Calculated properties

With r2SCAN meta-GGA, we obtain for an In atom (bonded to 6 O; 3.99 Å from the defect) at an O vacancy holding one H (charge +1; as H on metal; the missing O was bonded to 3 In; nearest metals In at 2.1 Å, In at 2.2 Å, In at 2.5 Å, Zn at 3.1 Å and Zn at 3.1 Å) in amorphous In-Zn mixed oxide with a molar In-to-Zn ratio of 2:1 (remark: not checked against measurements; a learned potential made the glass; without the cell's charged background, about 0.2 eV higher per unit of positive charge; with the core hole its sign may differ) an In 1s binding energy shift without final-state effects, relative to the In average in the defect-free film of 0.57 eV and an initial-state In 1s core-level shift (CLS) from the same atom's binding energy in the pristine structure of 0.40 eV.